Simulation summary

aqueous conversion of [Co(C6H18N4)(H2O)2]²⁺ (octahedral, quartet, ligand bound by 4 amine N) to [Co(C6H18N4)(H2O)]²⁺ (square pyramidal, doublet, ligand bound by 4 amine N), balanced by liquid water; ligand, in any protonation state: triethylenetetramine / r2SCAN-D4/SMD//B3LYP-D4 with no outer waters (remark: not checked against measurements) / standard Gibbs energy change at 25 °C: -7.9 kJ mol⁻¹
CoSi [P2$_1$3, No. 198], B20 structure, tensile strain along [110] with all other stress components zero / r2SCAN / E$_{strain}$ at tensile strain ε = 13.2%: 135.5 meV per atom / E$_{strain}$ at tensile strain ε = 15%: 164.3 meV per atom
gaseous RuO3(OH)(SH) / ωB97X-D3(BJ) (remark: a species has a lower, rearranged form; a ground state's spin is unsure) / permanent electric dipole moment (μ): 2.17 D
the gas-phase silylation WO2Cl2 + Si2Cl6 → WO2(SiCl3)Cl + SiCl4 / transition-state theory with Eckart tunneling on PBE0-D3(BJ)//ωB97X-D3(BJ) (remark: not checked against measurements) / log10 rate constant (cm3 molecule-1 s-1, 100 °C, high-P limit): -47.7 / log10 rate constant (cm3 molecule-1 s-1, 200 °C, high-P limit): -41.0 / log10 rate constant (cm3 molecule-1 s-1, 300 °C, high-P limit): -36.6 / log10 rate constant (cm3 molecule-1 s-1, 400 °C, high-P limit): -33.5
transition state for the gas-phase protolysis reaction Al(C$_2$H$_5$)$_2$I + HI → Al(C$_2$H$_5$)I$_2$ + C$_2$H$_6$, on the S = 0 spin surface / ωB97X-D3(BJ) / interatomic distance R(H-C) of the incipient bond: 1.74 Å / Mayer bond order of the forming H-C bond: 0.13
the aqueous cleavage of the Si-N bond of SiF3-NHSi(NH2)3 (a cluster model of silicon nitride) by HF, 3 further explicit waters, etchant at 1 mol/L, an alternative to the lowest path found, associative path / PBE0-D3(BJ)/SMD//B3LYP-D4 (remark: this method missed its lab check; ωB97M-V's Si-N barriers are far below those from measured etch rates) / Gibbs free energy of activation ΔG‡ at 25 °C for the greatest climb from the reactants or any previously reached minimum: 48.7 kJ mol⁻¹
Ti occupying Al sites at the coincidence-lattice interface of RuAl(110) against Si-terminated SiC(111) of the 3C polytype, Γ = 1/1.64 atoms/nm², 13:20 interface supercell, twisted by 16.1°, SiC lattice strained 0.8% and -1.3% / r2SCAN (remark: not checked against measurements; an idealized interface, with no sites tried inside the SiC; the host has moments that may be an artifact) / lowest segregation energy, referenced to a substitutional site in bulk RuAl (negative values favour segregation): -0.04 eV
β-Si3N4(0001) with 6.0 NH2 and 6.0 NH per nm², reaction N-Zr(NMe2)3* + NH3 + NH3 → N-Zr(NH2)(NMe2)2* + HNMe2 + NH3 (co-reactant's ligand exchange; following N-H* + Zr(NMe2)4 → N-Zr(NMe2)3* + HNMe2; the grafted Zr is bonded to one NH and one NH2 of the surface), 1.50 nm² cell / r2SCAN+rVV10 / equilibrium length of the product's newly created Zr-N bond: 2.07 Å
Si [Fd-3m], interstitial Co at the perfect 60° dislocation, Burgers vector 1/2⟨110⟩, line along ⟨110⟩, glide plane (111), core structure: glide set, with a 5/7 ring and its core atoms paired along the line, one defect per 15.4 Å of line / HSE06 on r2SCAN geometries (remark: the same calculation in r2SCAN missed its lab check) / E$_b$ to the dislocation (q = +1, E$_b$ > 0 attractive): 0.22 eV / E$_b$ to the dislocation (q = 0, E$_b$ > 0 attractive): 0.60 eV
InGaZnO$_4$ [P2/m, No. 10], defect pair of Al incorporated on the Zn sublattice and a vacant Ga site, cation-ordered cell, M = 1 μB at charge +1, M = 0 μB at charge 0 / HISS + one-dimensional multiphonon theory with HSE06 coupling (remark: one charge is never the lowest (negative U); from an extrapolated curve; other routes probably dominate; such values missed their lab check badly, and real capture can be far faster) / direct multiphonon hole capture cross-section at room temperature, charge state 0: 5.6e-17 cm²
AlI$_2$* → AlI* + I* on θ-CuAl$_2$(101) (Al/Cu-terminated) / RPBE//rev-vdW-DF2 (remark: this method puts whole depositions too far uphill) / ΔE$_{rxn}$ (species adsorbed separately): -0.32 eV
GaAs, Tc incorporated on the Ga sublattice, charge 0, atom: Ga with 4 As at 2.45 to 2.47 Å, 4.0 Å from the defect / HSE06 ΔSCF on r2SCAN geometries (remark: such values missed their lab check, which had only other elements; one k-point can split like atoms by about 0.3 eV) / Ga 2p binding energy shift with respect to the pristine bulk: -0.09 eV
GaN, defect pair of Li incorporated on the Ga sublattice and Mn incorporated on the Ga sublattice, charge -2, Cs symmetry, local vibrational mode: the highest of 8, mostly of atoms other than the defect's Li / RPBE at r2SCAN's lattice (remark: may lie within the host's longitudinal optical band) / wave number within the harmonic approximation: 731 cm^-1
the reaction SiCl2I* → SiClI* + Cl* on Si-terminated Mo5Si3(110) / r2SCAN+rVV10//rev-vdW-DF2 (remark: not checked against measurements) / ΔE$_{rxn}$ (species adsorbed separately): -1.08 eV
amorphous In-Ga oxide (In:Ga = 3:1), Ga atom (bonded to 4 O; 3.39 Å from the defect) at interstitial H (charge -1; as H on metal; nearest metals Ga at 1.6 Å, In at 2.3 Å, In at 3.0 Å, Ga at 3.4 Å and In at 3.5 Å) / r2SCAN (remark: not checked against measurements; a learned potential made the glass; usually not the lowest form at this charge; includes a lasting rearrangement of the glass; without the cell's charged background, about 0.2 eV higher per unit of positive charge; with the core hole its sign may differ) / initial-state contribution to the Ga 1s binding energy shift from the average over Ga atoms in the defect-free film: 0.10 eV / initial-state contribution to the Ga 1s binding energy shift, referenced to the same atom with no defect present: -0.16 eV
HfO$_2$ [P4$_2$/nmc, No. 137], Co in an interstitial position / r2SCAN with HSE06 band edges (remark: a lower state may be missing) / ZPL position for electron capture by a center of charge +2: 3.38 eV / lattice reorganization energy λ (e⁻ capture, initial q = +2): 1.20 eV / mean energy of the phonons coupled to electron capture by a center of charge +2: 54 meV / lower bound on the HR factor for electron capture at charge +2: 22.2 / classical nonradiative multiphonon (NMP) barrier for electron capture in charge state +2: 0.99 eV / 300 K emission peak width (FWHM) for capture of a CBM electron by the +2 charge state: 0.68 eV
amorphous indium zinc oxide with an atomic In:Zn ratio of 1:5, O atom (bonded to 1 In and 2 Zn; to 1 In and 3 Zn without the defect; 1.60 Å from the defect) at interstitial H (charge -1; as a hydroxyl; nearest metals Zn at 2.4 Å, Zn at 2.5 Å, Zn at 2.7 Å, Zn at 2.8 Å and Zn at 2.8 Å) / r2SCAN (remark: such values missed their lab check; a learned potential made the glass; it may ionize in a larger cell; metals trap two of the electrons, and in HSE06 such forms are almost never as stable as charge +1) / ¹⁷O C_Q: -3.56 MHz / EFG asymmetry parameter η: 0.80
amorphous Si2N2O with 1.7 NH2, 3.4 OH and 3.4 NH per nm², etch step (*NH)2(*O)Si(OH) + HF(g) + HF(g) → (*NH)(*O)SiF(OH) + *NH2 + HF(g) (HF breaking the Si-N back bond, with a second HF as the proton's relay), at the Si that starts bonded to O at 1.62, O at 1.66, N at 1.70 and N at 1.73 Å, whose 1.73 Å bond breaks, 1.18 nm² cell / HSE06-D3(BJ)//r2SCAN+rVV10 (remark: not checked against measurements; its edge-sharing tetrahedra may be unusually reactive; one patch of a glass that a learned potential made; one site of one small amorphous model; the surface is metastable, as it has a lower form) / reaction energy from separated reactants to separated products: -1.09 eV / reaction energy from separated reactants to adsorbed products: -1.59 eV / desorption energy E$_{des}$ of the volatile product: 0.50 eV
4H-SiC, defect pair of Ga incorporated on the Si sublattice and H in an interstitial position, 4H polytype, charge -1, spin 1/2, on the quasi-cubic site of Si, about Cs symmetry, nucleus: Si with 4 C at 1.85 to 1.90 Å, 3.9 Å from the atom with the most spin, mean of 2 alike / HSE06 (remark: this charge is never the stable one) / net unpaired spin inside the atomic Voronoi polyhedron: 0.019 electrons / net s-electron spin within the atom's projector augmented-wave sphere: 0.004 electrons / p-orbital spin population in the atom's PAW sphere: 0.011 electrons / d contribution to the site's PAW-sphere spin magnetisation: 0.001 electrons
amorphous In-Ga oxide (In:Ga = 1:5), O atom (bonded to 1 In and 2 Ga; 2.58 Å from the defect) at an O vacancy holding one H (charge +1; as H on metal; the missing O was bonded to 1 In and 2 Ga; nearest metals Ga at 1.8 Å, In at 2.3 Å, Ga at 3.0 Å, Ga at 3.6 Å and Ga at 3.7 Å) / r2SCAN (remark: not checked against measurements; a learned potential made the glass; includes a lasting rearrangement of the glass; without the cell's charged background, about 0.2 eV higher per unit of positive charge; with the core hole its sign may differ) / initial-state contribution to the O 1s binding energy shift from the average over O atoms in the defect-free film: -0.68 eV / initial-state contribution to the O 1s binding energy shift, referenced to the same atom with no defect present: -0.59 eV
(100)-oriented Si$_{0.5}$Ge$_{0.5}$ with a bare surface (tilted dimers, p(2×2) superstructure), B atom (in BCl2; bonded to 2 Cl, and to Ge of the surface) of reacted BCl3 (split into BCl2 (on Ge) and Cl (on Si)), 0.82 nm⁻² coverage / r2SCAN ΔSCF on r2SCAN+rVV10 geometries (remark: not checked against measurements; one random arrangement of the alloy; other products may be lower) / initial-state B 1s chemical shift referenced to B bonded to 3 Cl atoms in the free BCl$_3$ molecule: -0.86 eV
the aqueous cleavage of the Ge-N bond of GeF3-NH2 (a cluster model of the oxidised surface of a nitride of Ge) by H3PO4, 3 further explicit waters, etchant at 1 mol/L, an alternative to the lowest path found, associative path / ωB97M-V/SMD//B3LYP-D4 (remark: this method missed its lab check; rough, as a constrained structure stands in for a saddle) / Gibbs free energy of activation ΔG‡ at 25 °C for the greatest climb from the reactants or any previously reached minimum: 90.8 kJ mol⁻¹
O vacancy with added H near the amorphous HfO$_2$/amorphous Al$_2$O$_3$ interface, within non-crystalline Al$_2$O$_3$, 0.1 Å from interface no. 1 / HSE06 (remark: one site in one model; the passivant doesn't stay bonded at the defect; the defect moves or rebonds away from this site; this method missed its lab check) / 17O isotropic hyperfine interaction at the main spin-bearing atom, charge state +4: -69.6 MHz
non-crystalline In–Ga–Zn oxide with [In]:[Ga]:[Zn] = 2:1:3, Ga atom (neighbours O at 1.85, 1.86 and 1.90 Å; H at 1.57 Å; nearest metal Zn at 3.03 Å; 1.57 Å from the defect) at an O vacancy holding one H (charge +1; as H on metal; the missing O was bonded to 1 Ga and 2 Zn; nearest metals Ga at 1.8 Å, Zn at 1.9 Å, Zn at 2.1 Å, Zn at 2.9 Å and Ga at 3.3 Å) / r2SCAN ΔSCF (remark: not checked against measurements; a learned potential made the glass; without the cell's charged background, about 0.2 eV higher per unit of positive charge) / Ga 2p binding energy relative to the average for gallium in the defect-free film: 0.28 eV
ZrO$_2$ [P4$_2$/nmc, No. 137], cleavage along the (100) plane, tetragonal polymorph, symmetric Zr+O termination, cut at an interlayer spacing of 1.80 Å / r2SCAN / decohesion energy without relaxation at a separation of 1.05 Å beyond the equilibrium interplanar spacing: 2.797 J m⁻² / decohesion energy without relaxation at a separation of 1.4 Å beyond the equilibrium interplanar spacing: 3.462 J m⁻² / decohesion energy without relaxation at a separation of 1.9 Å beyond the equilibrium interplanar spacing: 4.032 J m⁻² / decohesion energy without relaxation at a separation of 2.6 Å beyond the equilibrium interplanar spacing: 4.400 J m⁻² / decohesion energy without relaxation at a separation of 3.6 Å beyond the equilibrium interplanar spacing: 4.570 J m⁻² / rigid separation energy in the large-separation limit: 4.622 J m⁻²
H$_3$PO$_4$-induced splitting of GeH(SiH$_3$)$_2$-OH (SiGe model cluster) at its Ge–O bond under aqueous conditions, plus 3 explicit H2O, etchant conc. 1 M, proceeding associatively on a path other than the lowest found / PBE0-D3(BJ)/SMD//B3LYP-D4 (remark: this method missed its lab check) / Gibbs free energy of activation ΔG‡ at 25 °C for the greatest climb from the reactants or any previously reached minimum: 50.6 kJ mol⁻¹
tetragonal SrTiO$_3$, Mn incorporated on the Ti sublattice, charge -1, spin 2, about C1 symmetry, nucleus: Ti with 6 O at 1.80 to 2.05 Å, 3.89 Å from the atom with the most spin / PBEsol on HSE06 geometries (remark: not checked against measurements; some of the distortion may be the host's own) / C$_Q$(⁴⁷Ti): -21.5 MHz
isolated Mg adatom at the A step of stepped Rh(111) (square microfacet) / transition-state theory on PBEsol (remark: the same calculation in r2SCAN+rVV10 missed its lab check on barriers) / hop-over (roll-over) step-descent rate per path at 25 °C: 42000 s⁻¹ / hop-over (roll-over) step-descent rate per path at 100 °C: 1.5e+06 s⁻¹ / hop-over (roll-over) step-descent rate per path at 250 °C: 8.7e+07 s⁻¹ / hop-over (roll-over) step-descent rate per path at 400 °C: 8.3e+08 s⁻¹
P42/nmc tetragonal HfO$_2$, Tb on 12.5% of cation sites, compensating O vacancies on 3.12% of O sites, fully relaxed, single Hf$_{28}$Tb$_4$O$_{62}$ SQS / r2SCAN (remark: the same calculation in r2SCAN+rVV10 missed its lab check; the tetragonal cell is distorted, and is tetragonal only on average) / energy relative to the polar orthorhombic Pca2_1 phase: -8.7 meV per formula unit
cassiterite (SnO$_2$), Co incorporated on the Sn sublattice, charge 0, spin 1/2, about D2h symmetry, nucleus: Sn with 6 O at 2.04 to 2.11 Å, 3.66 Å from the atom with the most spin, mean of 4 alike / DD-PBE0 on HSE06 geometries / net unpaired spin inside the atomic Voronoi polyhedron: 0.000 electrons
the reaction ScHCp2* + H* → ScCp2* + H2* on Al/Sc-terminated Al3Sc(111) / harmonic transition-state theory on optB88-vdW//rev-vdW-DF2 (remark: the same calculation in rev-vdW-DF2 missed its lab check on barriers; an adsorbate's ring lies on the surface, and has nearly left its metal; only an estimate, as no saddle converged) / log10 of the forward reaction rate per site in s⁻¹ at unit coverages and 200 °C: -0.1 / log10 of the forward reaction rate per site in s⁻¹ at unit coverages and 300 °C: 2.2 / log10 of the forward reaction rate per site in s⁻¹ at unit coverages and 400 °C: 3.8
interstitial Ti in a-SiN:H with 20 at.% H, q = 0, average of the lowest-energy sites of the cells / r2SCAN+rVV10 on r2SCAN geometries (remark: not checked against measurements; the glass is a bond-switching model) / solution energy relative to bulk Ti: -0.66 eV / solution energy referenced to the isolated Ti atom: -5.53 eV